Compound & Case & Method & Remark & Stable defect charge from VBM to CBM of amorphous InGaZnO$_{4}$ [e] \\
\hline
Si_Ga near the a-SiO$_{2}$/a-InGaZnO$_{4}$ interface & layer: amorphous InGaZnO$_{4}$, distance from interface 2: 3.7 Å, bonded atoms: 5 O & TASK & one site in one model; shallow levels aren't counted & 1 \\